First-principles data

Calculations on CaZn2In2 (I4/mmm) with r²SCAN yield a density of states at the Fermi level of 0.36 per eV per atom.

Calculations on LaMg8Pd4 (I4/mmm, No. 139) with r²SCAN yield a density of states at the Fermi level of 0.49 per eV per atom.

With r²SCAN, we obtain for As2Hf7Sb2 (Imm2, No. 44) a density of states at the Fermi level of 0.64 per eV per atom.

With r²SCAN, we obtain for C2Nb4SbSn (P-6m2, No. 187) a density of states at the Fermi level of 0.53 per eV per atom.

Calculations on TaMnFeIr (F-43m) with r²SCAN yield a density of states at the Fermi level of 0.30 per eV per atom.

Calculations on AgRhSr5 (P21/m, No. 11) with r²SCAN yield a density of states at the Fermi level of 0.53 per eV per atom.

Calculations on CdNpO6Rb2 (Fm-3m, No. 225) with r²SCAN yield a density of states at the Fermi level of 0.46 per eV per atom.

Calculations on TiV (P4/nmm) with r²SCAN yield a density of states at the Fermi level of 1.49 per eV per atom.

With r²SCAN, we obtain for Y2AlSi2 (P4/mbm) a density of states at the Fermi level of 0.28 per eV per atom.

Calculations on ZrMnAl2 (Cmcm) with r²SCAN yield a density of states at the Fermi level of 0.28 per eV per atom.

Calculations on MgScZn4 (F-43m, No. 216) with r²SCAN yield a density of states at the Fermi level of 0.33 per eV per atom.

With r²SCAN, we obtain for AlIr5V4 (P4/mmm, No. 123) a density of states at the Fermi level of 0.62 per eV per atom.

Calculations on As3Ca2GePd4 (P-4m2, No. 115) with r²SCAN yield a density of states at the Fermi level of 0.49 per eV per atom.

With r²SCAN, we obtain for C2Hf2InTa (P63/mmc, No. 194) a density of states at the Fermi level of 0.23 per eV per atom.

With r²SCAN, we obtain for BaAlSn (Pnma) a density of states at the Fermi level of 0.25 per eV per atom.

Calculations on Ca8Pd2Pt (Cm, No. 8) with r²SCAN yield a density of states at the Fermi level of 0.46 per eV per atom.

With r²SCAN, we obtain for Cu3MnSe4 (P-43m) a density of states at the Fermi level of 0.50 per eV per atom.

Calculations on Al2Ge2Sr3 (Immm, No. 71) with r²SCAN yield a density of states at the Fermi level of 0.27 per eV per atom.

With r²SCAN, we obtain for Cu5Te6 (C2/m, No. 12) a density of states at the Fermi level of 0.53 per eV per atom.

Calculations on MnAuTe4 (P2/m) with r²SCAN+rVV10 yield a density of states at the Fermi level of 0.30 per eV per atom.

With r²SCAN, we obtain for Ge3Ho3Ru2 (Cmcm, No. 63) a density of states at the Fermi level of 0.37 per eV per atom.

With r²SCAN, we obtain for AgAu2Hf (Fm-3m, No. 225) a density of states at the Fermi level of 0.52 per eV per atom.

With r²SCAN, we obtain for SrIr2Ga9 (P6/mmm) a density of states at the Fermi level of 0.14 per eV per atom.

With r²SCAN, we obtain for Nb14WAl (P4/mmm) a density of states at the Fermi level of 1.10 per eV per atom.